{"compound": "diamond cubic elemental silicon", "space_group": "#227", "system": "C_Si-Au_Si pair, charge 0, spin 1/2, about Cs symmetry, nucleus: C with 3 Si at 1.93 Å and 1 Au at 2.23 Å, part of the defect, 4.08 Å from the atom with the most spin", "method": "r2SCAN on HSE06 geometries", "atomic spin population (Voronoi partitioning) [electrons]": 0.015}